Simulation summary

* amorphous gallium zinc oxide with an atomic Ga:Zn ratio of 2:1, Ga atom (neighbours O at 1.83, 1.86 and 1.90 Å; H at 1.58 Å; nearest metal Ga at 3.10 Å; 1.58 Å from the defect) at an O vacancy holding two H (charge +2; as one H on metal and a hydroxyl; the missing O was bonded to 2 Ga and 2 Zn; nearest metals Ga at 1.7 Å, Ga at 2.3 Å, Zn at 2.4 Å, Zn at 2.5 Å and Ga at 3.5 Å): LAK on r2SCAN geometries (remark: such values missed their lab check; a learned potential made the glass; the sign means little, as η is near 1) nuclear quadrupole coupling constant C_Q of ⁷¹Ga 21.7 MHz, EFG tensor asymmetry 0.90
* amorphous indium gallium oxide with an atomic In:Ga ratio of 1:5, Ga atom (bonded to 4 O; 3.77 Å from the defect) at interstitial H (charge -1; as H on metal; nearest metals Ga at 1.5 Å, Ga at 2.3 Å, Ga at 2.9 Å, Ga at 3.3 Å and In at 3.4 Å): HSE06 on r2SCAN geometries (remark: such values missed their lab check; a learned potential made the glass; usually not the lowest form at this charge) nuclear quadrupole coupling constant C_Q of ⁷¹Ga 19.7 MHz
* amorphous gallium zinc oxide with an atomic Ga:Zn ratio of 5:1, Ga atom (bonded to 5 O; to 4 O without the defect; 2.58 Å from the defect) at interstitial H (charge -1; as a hydroxyl; nearest metals Ga at 2.5 Å, Zn at 2.5 Å, Ga at 2.6 Å, Ga at 2.7 Å and Ga at 2.9 Å): LAK on r2SCAN geometries (remark: such values missed their lab check; a learned potential made the glass; metals trap two of the electrons) nuclear quadrupole coupling constant C_Q of ⁷¹Ga 11.7 MHz
* amorphous indium gallium oxide with an atomic In:Ga ratio of 1:2, Ga atom (bonded to 4 O; 2.88 Å from the defect) at an O vacancy holding one H (charge -1; as H on metal; the missing O was bonded to 3 Ga; nearest metals Ga at 1.6 Å, In at 2.2 Å, Ga at 2.3 Å, Ga at 2.9 Å and Ga at 3.4 Å): HSE06 on r2SCAN geometries (remark: such values missed their lab check; a learned potential made the glass; metals trap two of the electrons, and in HSE06 such forms are almost never as stable as charge +1) nuclear quadrupole coupling constant C_Q of ⁷¹Ga 15.4 MHz